1. WSi2N4/SbI3 heterobilayer: r²SCAN+rVV10 with HSE06 band edges (remark: this method failed a lab check: barrier for holes) Ev(SbI3) - Ev(WSi2N4) -0.777 eV
2. LaOI/ZrSSe heterobilayer: r²SCAN+rVV10 with HSE06 band edges (remark: this method failed a lab check: barrier for holes) Ev(ZrSSe) - Ev(LaOI) 0.675 eV
3. WSe2 on SnS: r²SCAN+rVV10 with HSE06 band edges (remark: this method failed a lab check: barrier for holes) Ev(SnS) - Ev(WSe2) 0.123 eV
4. Ca(OH)2/InSe heterobilayer: r²SCAN+rVV10 with HSE06 band edges (remark: this method failed a lab check: barrier for holes) Ev(InSe) - Ev(Ca(OH)2) -0.339 eV